Computed values

At the PBEsol on HSE06 geometries level, an Ag_Ge center in germanium-I (at the measured lattice, charge -2, spin 1/2, about Cs symmetry, nucleus: Ag with 4 Ge at 2.43 to 2.48 Å, part of the defect, 2.48 Å from the atom with the most spin) (remark: transition-metal guests' couplings missed their lab check; probably depends on the cell's size; sensitive to the k-mesh; rough, as it's sensitive to the k-mesh; the orbital term is left out, and may be large) shows an a_iso(¹⁰⁷Ag) of 1.57 MHz and an anisotropic ¹⁰⁷Ag hyperfine constant b (A∥ = a + 2b) of -9.94 MHz.